1. Mg2Rh4Zn3 (space group C2/m): r²SCAN shortest Zn–Zn distance 2.44 Å, shortest Rh–Zn distance 2.50 Å, shortest Mg–Rh distance 2.60 Å
2. BaCsO<sub>4</sub>P (space group No. 62): r²SCAN shortest P–O distance 1.55 Å, shortest Ba–O distance 2.67 Å, shortest Cs–O distance 2.96 Å
3. AuBa<sub>4</sub>Sr<sub>2</sub> (space group No. 12): r²SCAN shortest Sr–Au distance 3.16 Å, shortest Ba–Au distance 3.22 Å, shortest Ba–Ba distance 4.42 Å
4. HfNa<sub>3</sub>Np<sub>3</sub>S<sub>8</sub> (space group No. 166): r²SCAN shortest Hf–S distance 2.58 Å, shortest Np–S distance 2.79 Å, shortest Na–S distance 2.91 Å
5. DyPmRb<sub>2</sub>Se<sub>4</sub> (space group No. 10): r2SCAN+rVV10 shortest Dy–Se distance 2.88 Å, shortest Pm–Se distance 2.94 Å, shortest Rb–Se distance 3.39 Å
6. Ba2Rh (space group P-3m1): r2SCAN+rVV10 shortest Ba–Rh distance 3.03 Å
7. Mo<sub>5</sub>V<sub>6</sub>W (space group No. 71): r²SCAN shortest V–Mo distance 2.64 Å, shortest V–W distance 2.65 Å
8. calcium titanium sulfide (space group No. 62): r²SCAN shortest Ti–S distance 2.42 Å, shortest Ca–S distance 2.79 Å
9. K4SrBr6 (space group R-3c): r2SCAN+rVV10 shortest Sr–Br distance 2.98 Å, shortest K–Br distance 3.27 Å
10. SrNi2B2C (space group I4/mmm): r²SCAN shortest B–C distance 1.47 Å, shortest Ni–B distance 2.12 Å, shortest Sr–C distance 2.64 Å
11. Ta3Co5 (space group Cmcm): r²SCAN shortest Ta–Co distance 2.47 Å, shortest Co–Co distance 2.52 Å
12. K<sub>6</sub>OTe<sub>2</sub> (space group No. 164): r2SCAN+rVV10 shortest K–O distance 2.58 Å, shortest K–Te distance 3.58 Å
13. AsLaPt (space group No. 194): r²SCAN shortest Pt–As distance 2.52 Å, shortest La–Pt distance 3.25 Å
14. Al<sub>3</sub>MnV<sub>12</sub> (space group No. 47): r²SCAN shortest V–V distance 2.29 Å, shortest V–Mn distance 2.60 Å, shortest V–Al distance 2.66 Å
15. Hf<sub>5</sub>N<sub>6</sub>Nb (space group No. 12): r²SCAN shortest Hf–N distance 2.20 Å, shortest Nb–N distance 2.30 Å
16. CoGaY<sub>2</sub> (space group No. 123): r²SCAN shortest Y–Co distance 2.97 Å, shortest Y–Ga distance 3.09 Å
17. Cu<sub>2</sub>Ti<sub>3</sub>Zn (space group No. 10): r²SCAN shortest Ti–Cu distance 2.64 Å, shortest Cu–Zn distance 2.67 Å
18. C<sub>8</sub>H<sub>28</sub>Cu<sub>2</sub>N<sub>12</sub>O<sub>6</sub>S<sub>6</sub> (space group No. 2): r2SCAN+rVV10 shortest O–H distance 0.97 Å, shortest N–H distance 1.01 Å, shortest C–O distance 1.24 Å, shortest C–N distance 1.32 Å, shortest C–S distance 1.73 Å, shortest Cu–S distance 2.29 Å
19. Ba<sub>2</sub>GeIn<sub>3</sub>Pt<sub>4</sub> (space group No. 115): r²SCAN shortest Pt–Ge distance 2.66 Å, shortest Pt–In distance 2.66 Å, shortest Ba–Pt distance 3.48 Å
20. Au<sub>4</sub>RhSc<sub>5</sub> (space group No. 123): r²SCAN shortest Sc–Rh distance 2.82 Å, shortest Sc–Au distance 2.91 Å
21. CuHfSn2S5 (space group Cmc21): r²SCAN shortest Cu–S distance 2.27 Å, shortest Hf–S distance 2.49 Å, shortest Sn–S distance 2.60 Å
22. As<sub>2</sub>GeNi<sub>5</sub> (space group No. 71): r²SCAN shortest Ni–As distance 2.33 Å, shortest Ni–Ge distance 2.50 Å
23. HfSb (space group No. 194): r²SCAN shortest Hf–Sb distance 2.92 Å
24. AgPuSe<sub>2</sub> (space group No. 113): r2SCAN+rVV10 shortest Ag–Se distance 2.73 Å, shortest Pu–Se distance 2.89 Å
25. NaNpS<sub>2</sub> (space group No. 166): r²SCAN shortest Np–S distance 2.83 Å, shortest Na–S distance 2.95 Å
26. Sr2PtZrO6 (space group Fm-3m): r²SCAN shortest Pt–O distance 1.99 Å, shortest Zr–O distance 2.05 Å, shortest Sr–O distance 2.86 Å
27. Ag<sub>3</sub>Ba<sub>2</sub>Bi<sub>4</sub>Sc (space group No. 115): r2SCAN+rVV10 shortest Ag–Bi distance 2.83 Å, shortest Sc–Bi distance 2.97 Å, shortest Ba–Ag distance 3.72 Å
28. BaCaAu2Zn2 (space group P-3m1): r²SCAN shortest Au–Zn distance 2.65 Å, shortest Ca–Zn distance 3.12 Å, shortest Ba–Au distance 3.57 Å
29. Cs<sub>2</sub>OS<sub>2</sub>Si (space group No. 2): r2SCAN+rVV10 shortest Si–O distance 1.70 Å, shortest Si–S distance 2.07 Å, shortest Cs–O distance 2.95 Å
30. AgCIrLa<sub>2</sub> (space group No. 123): r²SCAN shortest Ir–C distance 1.93 Å, shortest La–C distance 2.70 Å, shortest La–Ag distance 3.32 Å
31. Au<sub>4</sub>SbSn (space group No. 1): r²SCAN shortest Au–Sn distance 2.75 Å, shortest Au–Sb distance 2.77 Å, shortest Au–Au distance 2.80 Å
32. BaF<sub>12</sub>Ir<sub>2</sub> (space group No. 2): r2SCAN+rVV10 shortest Ir–F distance 1.82 Å, shortest Ba–F distance 2.73 Å